First-principles data

## tetragonal SrZrPd4Ga4 (space group P4mm, #99), -4.5% (001) biaxial strain, out-of-plane dimension fixed
PBEsol results
theoretical bandgap: 0.00 eV